When Ge1 O8 Si1 Sn2 [Pmmm] is calculated with rigid-ion Morse (force field), the isotropic shear modulus μ (Hill approximation) is 122.3 GPa, the Young's modulus E in the Hill approximation is 316.0 GPa, the highest zone-center phonon frequency of the computed cell is 937.1 cm^-1 and the mixing energy relative to GeSi3O8 and GeSn3O8 in the Pmmm structure is 28.24 meV per atom.